| crystal | symmetry | case | theory | remark | result | lab value |
|---|---|---|---|---|---|---|
| wurtzite InP | P63mc | (11-20) surface, 6.3 Å film | vdW-DF-cx | - | electron affinity (EA) 4.18 eV | InP (cubic, F-43m): electron affinity = 4.4 eV |
| Cd₃SSe₂(0 1 0) surface | No. 44 | 6.4 Å thin film | PBE | - | ionization potential 5.81 eV | - |
| CuSO4 | Cmcm | - | PBE | - | calculated energy band gap 0.71 eV | - |
| B19 IrMo(1 0 0) surface | - | 8.9 Å thin film | PBE | - | electron work function 4.82 eV | - |
| Ga₄SeS₃ | No. 6 | neutral Ga self-interstitial (Gaᵢ), supercell size: 32 atoms | PBEsol | doubtful: the moment doesn't fit the electron count, so bands are partly filled on this k-mesh | calculated largest Eg near the Fermi energy 0.573 eV; calculated energy of the lowest unoccupied state relative to the highest occupied state 0.000 eV | - |
| Al₂AsPO₈ | No. 82 | - | LDA | doubtful: it includes the strain energy of another functional's geometry | ΔEf -2.46 eV/atom | - |
| spinel Al₂CdO₄ | - | - | PBE | - | cell parameter a 8.476 angstrom | - |
| TaTiGe₂Si₂ | No. 22 | - | r2SCAN | - | density of states within about 0.2 eV of the Fermi energy 0.264 states/eV per atom | - |